DFT results

| Crystal | Space group | Case | Theory | WF [eV] |
|---|---|---|---|---|
| Hf2ZrNbN4 | I-4m2 | (100) surface plane, 6.7 Å film | HSE06 | 2.05 |